TiV2S4Se2 [P-3m1] by vdW-DF-cx => net magnetic moment μ 0.19 μB per atom
Mn₂ScSi₂ [#139] by r2SCAN => net magnetic moment μ 0.89 μB per atom
Y2RuFeZn [Imm2] by r2SCAN => net magnetic moment μ 0.43 μB per atom
TiMo2CN2 [P3m1] by PBEsol => net magnetic moment μ 0.04 μB per atom